monoclinic ordered In₀.₅Ga₀.₅Se (Cm, monoclinic), two-dimensional structure, 2-layer | DFT-r2SCAN (remark: doubtful) | electron affinity χ: 4.29 eV
D022 titanium trialuminide | DFT-PBEsol | average volume per atom: 15.6 Å³ per atom
SiGe (P63/mmc), (0001) surface, 12.8 Å film, hydrogen-capped | HSE06@PBE | valence band maximum below the vacuum level: 4.86 eV
zinc blende tin carbide (F4̄3m, cubic), B replacing Sn, 6.25% B-doped | DFT-PBE | a-axis length: 5.001 angstrom | average of the 4 shortest interatomic distances from the doping site: 1.783 angstrom | relative variation of the volume per atom: -4.512 %
ZrO2 (P42/nmc), neutral Zr interstitial, 48-atom cell, O-rich | DFT-r2SCAN (remark: doubtful: it includes the strain energy of another functional's geometry) | ΔEf: 14.90 eV
monoclinic ZnAg₂SiSO₃ (Pc, monoclinic) | DFT-r2SCAN (remark: doubtful: the cell and its end members may not have kept one structure) | ΔH_mix relative to Ag₂ZnSiO₄ (Pc) and Ag₂ZnSiS₄ (Pc): -1.391 meV per atom
pyrochlore cadmium pyrotantalate, neutral Ta vacancy, supercell size: 44 atoms | DFT-PBEsol | maximum site-projected spin moment: 0.791 μB
GeSe (germanium selenide), two-dimensional structure | vdW-DF-cx | electron affinity χ: 3.52 eV